{"compound": "amorphous LaAlO3", "system": "reaction Al-O + H2O → Al-OH + H-O of one molecule with one Al-O bond, at one 1.75 Å bond picked as typical, with the attacked Al bonded to 4 O, and the leaving O to 2 Al and 2 La at angles of 85°, 121° and 126° to the bond", "method": "transition-state theory on r2SCAN+rVV10", "remark": "not checked against measurements; a learned potential made the glass; other bonds change too; the search is unsure in glasses with a metal; no tunnelling or back reaction", "log10 of the rate per bond in s⁻¹ (in equilibrium with the gas at 1 bar, 400 °C)": -4.2, "log10 of the rate per bond in s⁻¹ (in equilibrium with the gas at 1 bar, 900 °C)": -0.3}